Simulation summary

We ran PBE+D3(BJ) on a (11-20) film of Zn4MgS5 (about 8 Å thick, orientation given in the ordered crystal's axes, with tellurium in place of the outermost sulfur) and found that its electron affinity χ is 3.3 eV.
We ran PBEsol on the (11-20) face of HgCdSSe [P3m1, no. 156] (film thickness 4.2 Å) and found that its electron affinity χ is 4.0 eV.